As measured, SnHgCu2Se4 (stannite, I-42m) has a band gap of 0.17 eV (300 K, direct). With HSE, we obtain for orthorhombic SnHgCu2Se4 [No. 38] a calculated band gap of 0.00 eV. Calculations on a (001)-oriented surface of orthorhombic HfNiAs2 [No. 62] (19.4 Å film) with TASK yield a work function of 4.56 eV. With r²SCAN, we obtain for the (100) surface of SrRuSb2 [P4/nmm] (6.5 Å film) a calculated band gap of 0.00 eV. With GGA-PBEsol, we obtain for tetragonal InCo2Nb2 [No. 127] an elastic constant C33 of 271.2 GPa, an elastic constant C44 of 83.24 GPa, a Poisson's ratio (Hill average) of 0.333, a longitudinal speed of sound in a polycrystal of 5.611 km/s, a transverse speed of sound in a polycrystal of 2.810 km/s and an elastic Debye temperature of 381.4 K. Calculations on Hf substituting for Zr in ZrMnP [Pnma] (12.5% Hf) with GGA-PBEsol yield a lattice constant a of 6.362 Å, a lattice constant b of 3.596 Å, a lattice constant c of 7.391 Å, a mean distance from the doped site to its 15 nearest neighbours of 2.921 Å and a change in volume per atom of -0.310 %. Calculations on a neutral S-on-Cd antisite in CdZn3S2Se2 [Pm] (32-atom cell) with HSE yield a calculated widest gap near the Fermi level of 2.216 eV and a calculated gap between filled and empty levels of 2.216 eV. With PBEsol+DMFT, we obtain for rhombohedral NbSrO3 [No. 167] a largest lasting moment of a d shell in the paramagnet of 0.152 μB, a largest instantaneous moment of a d shell of 1.494 μB and a mass enhancement of the quasiparticles of 1.216. Calculations on trigonal Co2RhLa6 [No. 162] with rMS-RPBEl yield a density of states within about 0.2 eV of the Fermi level of 0.875 states/eV per atom. With SOGGA, we obtain for a (100)-oriented surface of orthorhombic Sc3CAs [No. 63] (3.5 Å film) a density of states within about 0.2 eV of the Fermi level of 1.197 states/eV per atom. Calculations on a thin film exposing the (100) face of CdCsAs (about 9 Å thick (on the ordered crystal's own axes), with P for the outermost As) with r²SCAN yield an ionization energy of 2.85 eV. With GGA-PBEsol, we obtain for BaAg2Sn3 [P6/mmm] a density of states within about 0.4 eV of the Fermi level of 0.393 states/eV per atom. With r²SCAN, we obtain for substitutional Sb on the Si site (SbSi) in GaLiSi2O6 clinopyroxene [No. 15] (1 in 8) a substitution energy of 7.00 eV.